formula, symmetry, method, remark, energy of mixing from TiNi2 and ZrNi2 in the I4/mmm structure [meV/atom]
ZrTi3Ni8, Immm, r2SCAN meta-GGA, doubtful: the cell and its end members may not have kept one structure, 13.00
ZrTiNi4, Cmmm, EAM (force field), doubtful: it relaxed to a cell whose proportions differ from the given one's by over 8%, -25.52